formula; space group; method; density of electronic states g(E) within roughly 0.2 eV on either side of the Fermi level [states/eV per atom]
MoHf2CN2; Imm2, orthorhombic; rMS-RPBEl; 0.373
SrRhSi6; P4/mmm; vdW-DF-cx; 0.183